First-principles data

Formula & Symmetry & System & Theory & Remark & Result \\
\hline
L21 TiCu$_{2}$Al & - & -1% biaxial strain in the (110) plane & PET-OMAD-S (machine-learned potential) & - & lowest zone-center optical phonon frequency (negative if imaginary) 131.1 cm-1 \\
Pd$_{6}$InSn & Fm$\bar{3}$m, no. 225 & - & MS2 & - & formation energy from the elements -0.53 eV atom⁻¹ \\
ordered In$_{0.8}$Al$_{0.2}$P$_{0.2}$Sb$_{0.8}$ & R3m, no. 160 & on the lattice of Ga4AlPSb4 & HISS & doubtful & theoretical direct gap E$_{g}$,dir 0.575 eV \\
GaAl2BAs4 & Amm2 & - & PET-OMAD-S (machine-learned potential) & - & lowest zone-center optical phonon frequency (negative if imaginary) 44.50 cm-1; directionally averaged lattice thermal conductivity κ$_{L}$ at 300 K 24.85 W/(m·K); lattice thermal conductivity (κ$_{xx}$ + κ$_{yy}$ + κ$_{zz}$)/3 at 300 K with one isotope per element 25.13 W/(m·K) \\
Mg$_{6}$IrAg$_{2}$ & P$\bar{3}$m1, no. 164 & - & BEEF-vdW & - & theoretical band gap 0.00 eV \\
CoAlRuCu & I4/mmm, no. 139 & - & r²SCAN+rVV10 & - & DOS within ~0.4 eV of E$_{F}$ 0.610 states/eV per atom; spin polarization near E$_{F}$ -21.51 %; maximum spin magnetic moment on a single atom 1.773 μ_B \\
Na$_{3}$ClBr$_{2}$ & P$\bar{3}$m1, no. 164 & at 0.5 GPa & LDA & - & lowest zone-center optical phonon frequency (negative if imaginary) 70.49 cm-1; mean electronic dielectric constant ε$_{∞}$ 2.958; direction-averaged n(0) 1.720; birefringence Δn (n$_{e}$ − n$_{o}$) -0.005 \\
MgSnN$_{2}$ (magnesium tin nitride) & I$\bar{4}$2d, no. 122 & - & PET-MAD-S 1.6 (machine-learned potential) & - & bulk modulus B 131 GPa \\